Calculated properties

rev-vdW-DF2 predicts that subsurface chlorine occupying an interstitial position in Si-terminated NbSi$_2$(10$\bar{1}$2) (Cl in its lowest-energy position at depths up to 2.15 Å, 1.0 atoms nm⁻²) (remark: this method missed its lab check on pure metals; a host atom moved far off its site; metastable, as a structure with a displaced host atom lies over 1 eV lower; reference state: a host atom moved far off its site) has a ΔE relative to on-surface Cl of 6.52 eV.